First-principles data

Task: estimate the PBE result for Li3SrAlTe4 (P-43m).
Answer: lattice constant a 6.592 Å, density 3.745 g/cm³, mean distance to the nearest neighbour 2.789 Å, shortest distance from Al to its first shell of neighbours 2.654 Å and longest distance from Al to its first shell of neighbours 2.654 Å